| crystal | case | method | remark | result |
|---|---|---|---|---|
| vacant O site near the interface of SiO₂ on 4H-SiC (0001) and (000-1) | depth 3.1 Å in a-SiO₂ from interface 1, on Si-face 4H-SiC (0001) | HISS | one site in one model; a metastable level in HSE06; the same calculation in HSE06 missed its lab check | E_t − E_v (+2/+1), 4H-SiC 1.47 eV; E_t − E_v (+1/0), 4H-SiC 0.53 eV |
| V_O+F near the 4H-SiC(0001)/Al₂O₃ interface | depth 0.8 Å in a-Al₂O₃ from interface 1, on Si-face 4H-SiC (0001) | HSE06 hybrid DFT | one site in one model; one charge is only metastable; the glass itself may hold the carrier; includes a wider rearrangement of the stack; this method missed its lab check | E_t − E_v (+1/0), 4H-SiC 3.64 eV |